crystal	symmetry	system	method	remark	result	experiment
Tb2CuGe4O12 (010)	P-1	O-terminated, with Ge, O and O beneath	DFT-r2SCAN	4f moments left out	moment within spheres of topmost atoms (Cu) 0.69 μB	-
o-hafnia	Pca2_1	Mg_{Hf}–Sr_{Hf} complex	DFT-r2SCAN	the host may rearrange around Mg_Hf–Sr_Hf(0); the host may rearrange around Mg_Hf–Sr_Hf(-2)	transition level above valence band (0/-2) 0.62 eV	-
bixbyite In2O3	Ia-3	Zn on In's site next to interstitial H	DFT-HSE06	-	binding energy (positive if they attract) (Fermi level at mid-gap) 0.86 eV; binding energy (positive if they attract) (Fermi level at the conduction band's bottom) 0.86 eV; binding energy (positive if they attract) (between neutral defects) 2.65 eV	-
ScWN3	P21/m	O on N's site, site 2e at 0.21 0.25 0.61	r2SCAN with HSE06 band edges	-	emission width at 300 K (hole capture at charge 0) 0.42 eV	-
IGZO (InGaZnO4)	P2/m	Li_{Zn}–V_{Ga} complex, an ordered alloy	DFT-HSE06	Li_Zn–v_Ga(0) can rearrange into a lower defect; the host may rearrange around Li_Zn–v_Ga(-1); Li_Zn–v_Ga can rearrange into a lower defect	transition level above valence band (0/-1) 1.64 eV; transition level below conduction band (0/-1) 1.34 eV	-
PbS3 (102)	P2_1/m	terminated by Pb (out of PbS), with S (out of PbS) and S beneath	r2SCAN+rVV10	-	outer atoms move out from slab middle (Pb) -0.05 Å	-
InAlP2	I-42d	(101) surface, ending in half a plane of P over In, from the bulk band edges	DFT-r2SCAN	-	ionization potential 5.36 eV	-
Ni0.5Rh0.5Al	Pm-3m	randomly mixed alloy	DFT-r2SCAN	-	mixing energy 33.9 meV/atom; interaction parameter 0.272 eV per shared site; density 7.13 g/cm³; volume above Vegard's law 0.9 %	-
MgHg2CdS4 (110)	I-42m	MgCdS2-terminated, with Hg2S2 beneath, from the bulk band edges	r2SCAN+rVV10	-	electron affinity 4.88 eV	-
Eu2Co12P7 (11-20)	P-6	CoP-terminated, with P beneath and, on the other side, Co-terminated, with Eu2P beneath	DFT-r2SCAN	-	mean surface energy 1.90 J/m²; mean tensile surface stress averaged over directions 1.2 N/m	-
SiO2	Fd-3m	(111) surface, ending in half a plane of O over Si, from the bulk band edges	DFT-r2SCAN	-	electron affinity 4.42 eV	SiO2 (amorphous): electron affinity 0.9 eV (298 K)
manganese(II) hexacyanoferrate(II) (Mn2Fe(CN)6)	P-31m	(11-20) face, terminated by N (out of C2N), with a half layer of C, 2 N, 2 C (out of C2N) and Mn2Fe beneath, from the bulk band edges	DFT-r2SCAN	-	ionization potential 8.21 eV	-
Bi6MgO8(SO4)2	C2	Li_{Mg} defect	DD-RSH-CAM	-	transition level above valence band (+1/0) 0.92 eV; transition level below conduction band (+1/0) 4.44 eV; transition level above valence band (0/-1) 1.71 eV; transition level below conduction band (0/-1) 3.65 eV	-
Ca4Fe9O17	C2	(100) surface, ending in half a plane of O over FeO and, on the other side, ending in half a plane of O over Ca	DFT-r2SCAN	-	mean surface energy 1.24 J/m²; mean tensile surface stress averaged over directions 0.5 N/m	-
AlB2-type MnB2	-	dilute manganese-site yttrium	DFT-r2SCAN	-	heat of solution at saturation 3.48 eV; change of volume 13.7 Å³ per solute atom	-
Ba2HfSe2S2	I4/mmm	N on Se's site	DFT-HSE06	further charges may be stable	transition level above valence band (0/-1) 0.32 eV; transition level below conduction band (0/-1) 1.09 eV	-
AgAuO2	P2_1/c	Cl_{O} defect, in equilibrium with the phases into which the crystal would decompose	r2SCAN with HSE06 band edges	further charges may be stable	formation energy with Fermi level at valence band top (charge +1) 0.94 eV; formation energy with Fermi level at valence band top (charge 0) 2.51 eV; formation energy with Fermi level at valence band top (charge -1) 4.16 eV	-
PdPb2	I4/mcm	(110) surface, ending in 2 Pb over Pb	DFT-r2SCAN	-	work function 3.92 eV	-
lithium hexafluorotantalate (LiTaF6)	R-3	V_{F} defect	DD-RSH-CAM	-	transition level above valence band (+1/0) 9.43 eV; transition level below conduction band (+1/0) 3.59 eV; transition level above valence band (0/-1) 12.64 eV; transition level below conduction band (0/-1) 0.39 eV	-
AuNbS2 (10-11)	P-6m2	Au-terminated, with S beneath	DFT-r2SCAN	-	work function 5.37 eV	-
In3AsSe6	P-1	F_{Se} defect, site 2i at 0.26 0.95 0.09, in the growth that favours it most	r2SCAN+rVV10 with HSE06 band edges	-	formation energy with Fermi level at valence band top (charge +1) -0.02 eV; formation energy with Fermi level at valence band top (charge 0) 1.38 eV; formation energy with Fermi level at valence band top (charge -1) 1.94 eV	-
cinnabar mercuric telluride	-	Te_{Hg} defect	DD-RSH-CAM	-	transition level above valence band (0/-2) 0.67 eV; transition level below conduction band (0/-2) 0.27 eV	-
K(H2SO4)(HSO4)	P2_1/c	(001) face, H-terminated, with O (out of KO2), a half layer of S2O2, 2 O, H, O, H, O, O, S, KO (out of KO2) and H beneath, from the bulk band edges	DFT-r2SCAN	-	electron affinity 0.83 eV	-
C15H15NSe2	P-1	P_{N} defect	r2SCAN+rVV10 with HSE06 band edges	-	emission width at 300 K (hole capture at charge -1) 0.66 eV	-